DFT results

Crystal  Space group  Case  Method  Remark  Result
tetragonal Pt6SbAs  I4mm  -  r²SCAN  doubtful: it includes the strain energy of another functional's geometry  formation energy -0.11 eV/atom
antifluorite K2Se  -  in the unit cell of K2S  PBEsol0  -  calculated electronic band gap 3.85 eV
SrBrI  -  nanosheet  PBEsol  doubtful  ionization energy 7.03 eV
rhombohedral AlInP2  R3m  uniaxially strained by +1.2% along [11-20]  LDA  -  mean atomic volume 22.4 A^3/atom
Li2Pb5  P4/mbm  -  r²SCAN  -  mean atomic volume 26.9 A^3/atom
monoclinic HgMg3S2Se2  Cm  -  PET-OMat-S (machine-learned potential)  -  compression modulus 48 GPa
rhombohedral BiFe3Li2O8  R-3m  -  PBE+U  -  largest atomic spin magnetic moment 4.300 μB
monoclinic SbNb2VO10  Pm  -  r²SCAN  -  mean atomic volume 13.1 A^3/atom
orthorhombic SnSiO4  Cmmm  -  PBE  -  calculated electronic band gap 2.15 eV
rhombohedral InBAsSb  R3m  -  PET-MAD-S 1.6 (machine-learned potential)  -  lowest zone-center optical phonon frequency (negative if imaginary) 62.62 cm⁻¹
trigonal GaInSb2  P3m1  -2% (0001) biaxial strain  PBEsol  without LO-TO splitting  highest optical phonon frequency at Γ 210 cm⁻¹
trigonal VNbN2  P3m1  -1% (0001) biaxial strain  PBE  -  mean atomic volume 9.7 A^3/atom
tetragonal Sn2CaSrO6  P4/mmm  -  rigid-ion Morse (force field)  -  compression modulus 157 GPa
monoclinic PtZrSe4  P2/m  under an applied pressure of 8 GPa  LDA  doubtful  density of electronic states g(E) within roughly 0.2 eV on either side of the Fermi level 0.161 states/eV per atom
rhombohedral NbTaP2  R-3m  -  TPSS  doubtful  mean magnitude of the group velocity on the Fermi surface 5.879 10⁵ m/s
ZrTaSiGe  Pmm2  +0.5% biaxial strain in the (010) plane  PBEsol  -  density of electronic states g(E) within roughly 0.2 eV on either side of the Fermi level 0.436 states/eV per atom; strain energy 0.415 meV/atom; mean in-plane stress σ∥ (positive = tensile) 0.934 GPa